Calculated properties

HSE06 hybrid DFT predicts that cubic Pb8Ti7SiO24 (Pm-3m) has a volume of 11.8 Å³/atom. r2SCAN meta-GGA predicts that the (105) surface of AgCuAl2Se4 (I-42m) has a surface energy of 0.44 J/m2. r2SCAN meta-GGA gives the (20-21) surface of LaPt4Zn6 (P-6m2) a surface energy of 1.18 J/m2. r2SCAN+rVV10 predicts that monoclinic Cs4ZrTe4 (C2/c) has a formation energy of -1.29 eV/atom. the study of a defect (r2SCAN+rVV10, against HSE06's band edges) gives interstitial Co in tetradymite-type Bi2Te2Se (R-3m) a defect's formation energy in mid-gap, under the growth that favours it of 0.98 eV and an interstitial's formation energy in mid-gap, from its element of 0.98 eV. r2SCAN meta-GGA gives rhombohedral TlBiO3 (R3c) a bulk modulus of 73 GPa. BEEF-vdW, on RPBE's structures gives trigonal V2Mn3Ga(11-20) (P-3m1) (slab: large) an adsorption energy of H by BEEF-vdW of -0.71 eV. r2SCAN+U gives triclinic Fe3TiO6 (P1) a density of 4.98 g/cm³ and an energy above competing phases of 11 meV/atom. HSE06 with spin-orbit coupling where it matters, averaged at 300 K, over all directions gives tetragonal In3AlP4 (I-42m) a mean hole mass in HSE06 of 0.61 mₑ. r2SCAN meta-GGA predicts that ReCu63 (Fm-3m) has a volume of 11.5 Å³/atom. r2SCAN meta-GGA gives the (0001) surface of Fe2Ir3 (R-3m) an adsorption energy of whole H2O in r2SCAN of -0.27 eV. HSE06 with spin-orbit coupling where it matters, at 300 K predicts that orthorhombic BaYCuTe3 (Cmcm) has a density-of-states mass of the holes in HSE06 of 0.36 mₑ. HSEsol predicts that Zn8Ge8Sb15As (C2) has a volume of 27.3 Å³/atom. r2SCAN+rVV10 gives trigonal In3BiTe (P3m1) a volume of 35.1 Å³/atom. DD-RSH-CAM predicts that chalcopyrite magnesium germanium phosphide has a theoretical band gap by DD-RSH-CAM of 2.23 eV. Experimentally, MgGeP2 (sphalerite, F-43m) has a band gap of 2.0 eV. r2SCAN+rVV10 gives Be3As2 (P42/nmc) (no spin) a theoretical least direct gap of 0.94 eV. r2SCAN meta-GGA gives monoclinic Hf3SnO8(111) (P2) an adsorption energy of NH3 on a metal or metalloid ion of -1.98 eV. HSE06 hybrid DFT gives monoclinic CaCoGe2O6 (C2/c) a magnetic moment of 0.00 μB/atom. PBE0 predicts that monoclinic Ba17Ca9CrO27 (Cm) (remark: the magnetic order is undecided) has a largest atomic moment of 3.18 μB and a magnetisation of 0.05 T. HSE06 hybrid DFT gives orthorhombic Pb7In16TiO40 (Fmm2) a theoretical band gap with spin-orbit coupling of 1.84 eV. r2SCAN+D4 gives rhombohedral Ga2ZrI6(01-15) (R-3) a surface energy of 0.13 J/m2. HSE06 hybrid DFT predicts that cubic Y2GeTe4 (Fd-3m) has a theoretical least direct gap of 1.20 eV and a theoretical band gap with spin-orbit coupling of 1.05 eV. GGA-PBEsol gives monoclinic Hf4InN (P2/m) a density of 12.75 g/cm³, an energy above competing phases of 75 meV/atom and a states at Fermi level of 0.51 per eV per atom. r2SCANh predicts that Be16Si16SbAs15P16 (P1) has a volume of 17.8 Å³/atom. r2SCAN meta-GGA predicts that Fe8Ga (I4/mmm) has a theoretical band gap of 0.00 eV. r2SCAN meta-GGA gives ZrIrBe (Pmma) a bulk modulus of 190 GPa. r2SCAN meta-GGA predicts that quadruple perovskite SrCu3Fe4O12 (Im-3) has an elongation of the equilibrium shape of 1, a flatness of the equilibrium shape of 1, a mean surface energy of the equilibrium shape of 0.997 J/m² and a formation energy of a 5 nm particle of -1.365 eV per atom. HSE06 hybrid DFT predicts that orthorhombic La2Ga4O9 (Pbam) has a theoretical least direct gap of 4.53 eV. r2SCAN meta-GGA gives monoclinic NaCaRuGe2 (C2/m) a bulk modulus of 57 GPa. HSE06 hybrid DFT predicts that orthorhombic CuMgVO4 (Cmcm) has a volume of 11.1 Å³/atom. r2SCAN+U predicts that Bi7Cu16O28(PO4) (C2) has a volume of 11.6 Å³/atom. a search for surface states (r2SCAN) gives Cu2ZnSiTe2Se2 (C2) a theoretical part of the gap that surface states fill of 0.86 eV.